crystal, symmetry, method, result
tetragonal GeTiZr, P4/nmm, PET-MAD-S 1.6 (machine-learned potential), highest zone-center phonon frequency of the computed cell 270.1 1/cm
Zn2SnSiP4, I-4, DFT (PBEsol), highest zone-center phonon frequency of the computed cell 455.5 1/cm
monoclinic Br₄LiNaSr, Cm, r2SCAN+D3(BJ)-ATM, highest zone-center phonon frequency of the computed cell 291.8 1/cm
orthorhombic ordered Al₀.₅Ga₁.₅CO, Fmm2, AM05, highest zone-center phonon frequency of the computed cell 766.1 1/cm; Al₂CO–Ga₂CO mixing energy (P-4m2 endmembers as reference) -9.092 meV per atom
RbCuO, Cmcm, DFT (PBEsol), highest zone-center phonon frequency of the computed cell 622.2 1/cm
cubic Au₃In, Pm-3m, SevenNet-0 (machine-learned potential), highest zone-center phonon frequency of the computed cell 113.3 1/cm
Al2Ga2P3As, Fmm2, DFT-LDA, highest zone-center phonon frequency of the computed cell 438.8 1/cm
rhombohedral NiO₆Sc₂Si, R-3, r2SCAN meta-GGA, highest zone-center phonon frequency of the computed cell 766.4 1/cm; highest spin magnetic moment among all atomic sites 1.681 μ_B